otherwise H-covered diamond(110), reaction SiH2(g) → SiH2* (addition to dangling bonds; the Si atom bridges the two sites) at two bonded surface atoms (bare C and bare C), 1.07 nm² cell
functional: r2SCAN+rVV10
remark: a structure isn't fully relaxed
zero-point correction to the reaction energy (from the separated reactants to the product): 0.23 eV

bare (-111) surface of monoclinic ZrO2, ligand transfer O* + BBr3 → O-BBr2* + Br*, which hands Br to a top Zr atom (originally bonded to 6 O), simulation cell with a 1.33 nm² cross-section parallel to the surface
functional: r2SCAN+rVV10
remark: the ligand ends on another atom
zero-point correction to the reaction energy (from the separated reactants to the product): 0.04 eV